{"compound": "zirconium atom replacing molybdenum in a free-standing 2H-MoS2 monolayer", "method": "r²SCAN+rVV10", "remark": "a lower bound, as the guest's own compounds aren't counted; not checked against measurements", "formation energy E_f of the neutral defect in the Mo-rich limit, relative to hcp Zr [eV]": -0.41, "formation energy E_f of the neutral defect in the S-rich limit, relative to hcp Zr [eV]": -3.18}
{"compound": "Mo on W's site in free-standing monolayer 2H-WSe2", "method": "rev-vdW-DF2", "remark": "a lower bound, as the guest's own compounds aren't counted; not checked against measurements", "neutral defect formation energy (W-rich, Mo from bcc Mo) [eV]": -0.38, "neutral defect formation energy (Se-rich, Mo from bcc Mo) [eV]": -1.86}